compound; space group; system; method; result
LuAgS₂; I4₁/amd; -1.6% biaxial strain parallel to (100); PET-OMat-S (machine-learned potential); "strain energy per atom 3.397 meV per atom; direction-averaged in-plane stress σip (positive for tension) -1.867 GPa"
Sn₄SSe₂Te; Pmm2; +2% (001) biaxial strain, out-of-plane dimension fixed; DFT-LDA; "strain energy per atom 8.289 meV per atom; direction-averaged in-plane stress σip (positive for tension) 2.360 GPa"
Si₄GeC₃; P-43m; under uniaxial strain of +1% in the [111] direction; SevenNet-l3i5 (machine-learned potential); "strain energy per atom 0.913 meV per atom; uniaxial stress (tension positive) 2.289 GPa"
ordered In₀.₅Ga₀.₅Se; -; two-dimensional (2D) nanosheet, +1.6% uniaxial strain along the shortest lattice vector; DFT (PBEsol); "strain energy per atom 1.704 meV per atom; uniaxial stress (tension positive) 0.858 N/m"
TiSSe; -; two-dimensional (2D) nanosheet, uniaxial strain εyy = +2.4%, y in-plane and ⊥ shortest lattice vector; PET-OMat-S (machine-learned potential); "strain energy per atom 3.680 meV per atom; uniaxial stress (tension positive) 1.393 N/m"
Y2AlSi2; Immm; -0.75% biaxial strain in the (001) plane; PET-OMat-S (machine-learned potential); "strain energy per atom 1.359 meV per atom; direction-averaged in-plane stress σip (positive for tension) -1.407 GPa"
BaSrO2; R-3m; -4.5% biaxial strain in the (0001) plane; rigid-ion Morse (force field); "strain energy per atom 24.08 meV per atom; direction-averaged in-plane stress σip (positive for tension) -4.796 GPa"
RuNiGeSi; Pmn2₁; -3% uniaxial deformation along [100], cell otherwise fixed; r2SCAN meta-GGA; "strain energy per atom 10.96 meV per atom; uniaxial stress (tension positive) -8.815 GPa"
zirconium dioxide; P4₂/nmc; +1.5% (110) biaxial strain, out-of-plane dimension fixed; DFT (PBEsol); "strain energy per atom 6.351 meV per atom; direction-averaged in-plane stress σip (positive for tension) 6.141 GPa"
AuGaSSe; Cm; -1% biaxial strain in the (001) plane; r2SCAN+D3(BJ); "strain energy per atom 1.681 meV per atom; direction-averaged in-plane stress σip (positive for tension) -1.158 GPa"
IrNiSi2; Pmm2; +2% biaxial strain in the (001) plane, other dimensions held; PET-OMAD-S (machine-learned potential); "strain energy per atom 13.53 meV per atom; direction-averaged in-plane stress σip (positive for tension) 8.291 GPa"
Zn₂AsBr; R3m; under uniaxial strain of +2.25% in the [11-20] direction; r2SCAN meta-GGA; "strain energy per atom 2.450 meV per atom; uniaxial stress (tension positive) 1.381 GPa"
RbRu₂Ge₂; Fddd; +2% (100) biaxial strain, out-of-plane dimension fixed; PET-MAD-S 1.6 (machine-learned potential); "strain energy per atom 11.60 meV per atom; direction-averaged in-plane stress σip (positive for tension) 4.108 GPa"
Hf₂ZrNbO₈; P-4m2; +1% biaxial strain parallel to (110); DFT (PBEsol); "strain energy per atom 2.421 meV per atom; direction-averaged in-plane stress σip (positive for tension) 3.934 GPa"
CsCl-type lithium auride; Pm-3m; applied [001]–[110] shear of +3%; CHGNet 0.3.0 (machine-learned potential); "strain energy per atom 0.813 meV per atom; shear stress σs 0.539 GPa"
Mg2SiO4; Fd-3m; -3% biaxial strain in the (001) plane, other dimensions held; DFT (PBEsol); "strain energy per atom 25.99 meV per atom; direction-averaged in-plane stress σip (positive for tension) -15.33 GPa"
InGa₂AlP₄; Cm; +1% biaxial strain parallel to (010); DFT (PBE); "strain energy per atom 2.046 meV per atom; direction-averaged in-plane stress σip (positive for tension) 1.543 GPa"
Mg₂Cd₂S₃Se; Cmmm; +2% (010) biaxial strain, out-of-plane dimension fixed; PBEsol+D3(BJ); "strain energy per atom 9.398 meV per atom; direction-averaged in-plane stress σip (positive for tension) 3.742 GPa"
Ba₃SnNb₂O₉; P-3m1; applied [11-20]–[1-100] shear of +2.25%; PET-MAD-S 1.6 (machine-learned potential); "strain energy per atom 1.454 meV per atom; shear stress σs 1.343 GPa"
Cs2YAgF6; Fm-3m; +3% biaxial strain in the (110) plane; DFT (PBE); "strain energy per atom 4.786 meV per atom; direction-averaged in-plane stress σip (positive for tension) 1.209 GPa"
YScSi₂O₇; C2; +1% biaxial strain parallel to (001); DFT (PBE); "strain energy per atom 1.515 meV per atom; direction-averaged in-plane stress σip (positive for tension) 2.130 GPa"
Ga₅AlSb₆; Cm; applied [010]–[100] shear of +3.6%; DFT (PBEsol); "strain energy per atom 2.881 meV per atom; shear stress σs 0.894 GPa"
low quartz (silica); -; -1% biaxial strain parallel to (0001); DFT (PBEsol); "strain energy per atom 0.781 meV per atom; direction-averaged in-plane stress σip (positive for tension) -0.823 GPa"
MnFe₂Ni₉; Cmmm; +1.5% biaxial strain parallel to (100); PET-OMat-S (machine-learned potential); "strain energy per atom 5.674 meV per atom; direction-averaged in-plane stress σip (positive for tension) 5.345 GPa"
BaTiO3; Amm2; +3% uniaxial strain along [010], other dimensions held; DFT (PBE); "strain energy per atom 6.675 meV per atom; uniaxial stress (tension positive) 5.385 GPa"
Ba3TiO5; I4/mcm; -0.5% biaxial strain in the (110) plane; PET-OMAD-S+D3(BJ) (machine-learned potential); "strain energy per atom 0.355 meV per atom; direction-averaged in-plane stress σip (positive for tension) -0.710 GPa"
orthorhombic La₂TiO₅; -; under uniaxial strain of -2% in the [100] direction; PET-OMat-S (machine-learned potential); "strain energy per atom 2.107 meV per atom; uniaxial stress (tension positive) -2.095 GPa"
HfZr3O8; P-4m2; -3% uniaxial strain along [110], other dimensions held; PET-MAD-S 1.6 (machine-learned potential); "strain energy per atom 15.27 meV per atom; uniaxial stress (tension positive) -14.89 GPa"
LaLuAl2O6; R32; +3% biaxial strain in the (0001) plane, other dimensions held; PET-OMAD-S (machine-learned potential); "strain energy per atom 27.30 meV per atom; direction-averaged in-plane stress σip (positive for tension) 12.89 GPa"
Li3TlTe3; Pm-3m; +0.5% biaxial strain in the (111) plane; MACE-MPA-0 (machine-learned potential); "strain energy per atom 0.169 meV per atom; direction-averaged in-plane stress σip (positive for tension) 0.170 GPa"
Zr₂Fe₃Ge; P6₃/mmc; -2.4% biaxial strain parallel to (0001); CHGNet 0.3.0 (machine-learned potential); "strain energy per atom 9.125 meV per atom; direction-averaged in-plane stress σip (positive for tension) -4.469 GPa"
ScCo3P2; P6/mmm; +1.2% shear strain between [1-100] and [0001]; PET-OMat-S (machine-learned potential); "strain energy per atom 0.441 meV per atom; shear stress σs 0.934 GPa"